{"formula": "orthorhombic Mg3MoP4", "sg": "Pmn21", "xc": "PET-OMAD-S (machine-learned potential)", "lowest Γ-point phonon frequency excluding acoustic modes (imaginary reported as negative) [cm^-1]": 48.37}
{"formula": "tetragonal Si7Sn3", "sg": "I-4m2", "xc": "PBEsol", "lowest Γ-point phonon frequency excluding acoustic modes (imaginary reported as negative) [cm^-1]": 29.57}
{"formula": "tetragonal Hf2PdW", "sg": "P4/mmm", "xc": "PBEsol", "remark": "without LO-TO splitting", "ω_max(Γ) [cm^-1]": 168}
{"formula": "cubic LiPtTaZn", "sg": "F-43m", "xc": "PBEsol on HSE06 bands with spin–orbit coupling", "μ_h (300 K, directional average) [cm2/V·s]": 357.3}
{"formula": "rhombohedral AlAs4Ga5P2", "sg": "R3", "case": "uniaxial strain ε = +1.2% along [1-100]", "xc": "r2SCAN", "E_strained − E_unstrained [meV per atom]": 1.262, "σ (uniaxial, tension positive) [GPa]": 1.526}
{"formula": "monoclinic LiS7Se", "sg": "Cm", "xc": "rVV10", "mean nearest-neighbour distance of Se [Å]": 2.077, "mean nearest-neighbour distance of S [Å]": 1.952}
{"formula": "BeZn2Ge3As6", "sg": "C2", "xc": "HSE06", "remark": "doubtful", "calculated direct gap E_g,dir [eV]": 0.536}
{"formula": "tetragonal CsH2I4Rb", "sg": "I422", "xc": "HSE06", "heat of formation [eV/atom]": -0.91}